## amorphous ternary oxide containing indium and gallium in a mole ratio of 1 to 2, Ga atom (neighbours O at 1.82, 1.82, 1.88 and 1.89 Å; nearest metal Ga at 3.05 Å), defect-free quenched configuration #1
HSE06 ΔSCF on r²SCAN geometries results
remark: not checked against measurements; a learned potential made the glass
core-level Ga 2p binding-energy shift (relative to its element's mean in the defect-free film): 0.12 eV

## amorphous Al2O3 with 7.2 OH per nm², reaction OH* + HCOOH → O2CH* + H2O, 1.11 nm² cell
HSE06-D3(BJ)//r²SCAN+rVV10 results
remark: not checked against measurements; one patch of a glass that a learned potential made; the slab has a lower form
reaction energy (from the separated reactants to the adsorbed products): -1.18 eV

## a-SiO2 with an OH site density of 4.1 sites/nm², (cyclopentadienyl)tris(dimethylamido)hafnium adsorbed on a full inhibitor layer of trimethoxy(phenyl)silane (bound by SiPh(OMe)3 + H* → SiC8H11O2* + CH4O; 2.1 per nm²), less one molecule per cell,, at a gas pressure of 10 Pa, in a 1.45 nm² simulation cell
transition-state theory on rev-vdW-DF2//r²SCAN+rVV10 results
remark: not checked against measurements; one patch of a glass that a learned potential made; the reference layer relaxed to a lower form; the slab has a lower form; with estimated vibrations
log10 of the equilibrium fractional coverage by the intact molecule, ignoring reactions (250 °C): -6.5

## hydroxylated (0001) surface of wurtzite-type ZnO, bearing 5.6 bridging OH groups per square nanometre, reaction O-H* + O-GaEt2* → (O)2GaEt* + C2H6 (later ligand exchange; following O-H* + GaEt3 → O-GaEt2* + C2H6; the grafted Ga is bonded to one O and one OH of the surface), 1.08 nm² slab cell
r²SCAN+rVV10 results
remark: this method missed its lab check on barriers; may be largely strain; the polar slab has an unscreened field
activation barrier: 1.32 eV
reverse barrier (from the adsorbed products): 0.90 eV

## N vacancy complexed with added hydrogen near the interface of a Si3N4 film with its Si(001) substrate, z = 0.1 Å into Si, with z = 0 at interface 1
TASK results
remark: one site in one model; shallow levels aren't counted; includes a wider rearrangement of the stack
stable charge across the gap of Si: 0.00 e

## Ru–C2H4 bond cleavage in adsorbed Ru(C2H4), giving Ru* + C2H4*, on Ru(10-11)
optB88-vdW//rev-vdW-DF2 results
remark: this method puts whole depositions too far uphill
reaction energy (each species adsorbed separately): -0.01 eV

## non-crystalline In–Ga–Zn oxide with [In]:[Ga]:[Zn] = 1:1:2, In atom (neighbours O at 2.05, 2.07, 2.07 and 2.11 Å; nearest metal Zn at 2.94 Å; 3.15 Å from the defect) at interstitial H (charge 0; as H on metal; nearest metals Zn at 1.8 Å, Ga at 2.7 Å, Zn at 2.9 Å, In at 2.9 Å and In at 3.2 Å)
HSE06 on r²SCAN geometries results
remark: a learned potential made the glass; the structure isn't a minimum in HSE06; this form is never the stable one in HSE06
net s spin on the atom (in its PAW sphere): -0.001 electrons
net p spin on the atom (in its PAW sphere): -0.001 electrons
net d spin on the atom (in its PAW sphere): 0.000 electrons

## clean m-HfO2(-111), reaction Hf(acnac)* + Hacnac(g) → Hf(acnac)2* + H* (on O) (acnac = 4-iminopent-2-en-2-olate) at a top Hf atom (originally bonded to 6 O), lateral cell area of 1.31 nm²
rev-vdW-DF2//r²SCAN+rVV10 results
remark: not checked against measurements; a state may be metastable
reaction energy of the ligand's uptake: -1.34 eV

## gas-phase dissociative ionization e⁻ + TaCl5(NHMe2) → TaCl5⁺ + HNMe2 + 2 e⁻
ωB97M-V//ωB97X-D3(BJ) results
remark: not checked against measurements
thermochemical threshold energy at 0 K: 11.66 eV

## surface reaction MoOI3_ads → MoOI2_ads + I_ads on single-crystal Mo(321)
harmonic transition-state theory on r²SCAN+rVV10//rev-vdW-DF2 results
remark: the same calculation in rev-vdW-DF2 missed its lab check on barriers; a pose with a barely broken bond is lower; the barrier may be too low, as DFT didn't follow the whole path
log10 of the forward rate constant in s⁻¹ (200 °C): 12.1
log10 of the forward rate constant in s⁻¹ (300 °C): 12.1
log10 of the forward rate constant in s⁻¹ (400 °C): 12.2

## adsorbate-free CoSi2(111) cut to expose an intact Si-Co-Si sandwich layer, N atom (in C8H24N4Ta; bonded to 2 C and Ta; one of 3 alike) of reacted Ta(NMe2)5 (split into C8H24N4Ta (on Co and Si) and C2H6N (on Si)), adsorbate coverage of 0.91 per nm²
PBEsol ΔSCF on r²SCAN+rVV10 geometries results
remark: its lab check passed, but had no case like this; other products may be lower
core-level N 1s binding energy (from the Fermi level, calibrated to one measured line): 398.21 eV

## polar orthorhombic (Pca21) Hf0.5Zr0.5O2 with S on 6.25% of the anion sites, σ = 0, Hf16Zr16O60S4 SQS (one configuration), monodomain, direction 1 = longest axis, direction 3 = +P defined from the fluorite structure
HSE06 hybrid DFT results
remark: not checked against measurements
elastic constant C11: 364 GPa
elastic constant C22: 363 GPa
elastic constant C33: 326 GPa
elastic constant C23: 124 GPa
elastic constant C13: 102 GPa
elastic constant C12: 146 GPa

## clean TiN(100), reaction H2 → H* + H* (with one H going to the surface's N), at a gas pressure of 10 Pa, in a 1.16 nm² simulation cell
transition-state theory on rev-vdW-DF2//r²SCAN+rVV10 results
remark: r2SCAN+rVV10 missed its lab check on barriers; the product can fall back, so it assumes a further step that takes 1 s; with estimated vibrations
log10 of the net rate per site in s⁻¹, ignoring competing reactions (150 °C): -19.0
log10 of the net rate per site in s⁻¹, ignoring competing reactions (250 °C): -17.3
log10 of the net rate per site in s⁻¹, ignoring competing reactions (350 °C): -16.2
log10 of the net rate per site in s⁻¹, ignoring competing reactions (450 °C): -15.4

## gas-phase dissociative ionization e⁻ + BCl3(NHMe2) → BCl2(NHMe2) + Cl⁺ + 2 e⁻
r²SCAN-D4//ωB97X-D3(BJ) results
remark: not checked against measurements
thermochemical threshold energy at 0 K: 17.81 eV

## the aqueous equilibrium [SrF(H2O)7]⁺ ⇌ [SrF(OH)(H2O)6] + H⁺
ωB97M-V/SMD//B3LYP-D4 with 12 explicit outer waters results
remark: this method missed its lab check; the method's mean absolute error on like measurements is 1.6 log units
pKa at 25 °C: 13.2
standard Gibbs energy of reaction at 25 °C: 75.1 kJ/mol

## gas-phase dissociative electron attachment e⁻ + GaMe2Cl → GaMeCl⁻ + CH3
B2GP-PLYP-D3(BJ)//ωB97X-D3(BJ) results
remark: not checked against measurements
thermochemical threshold energy at 0 K: 1.32 eV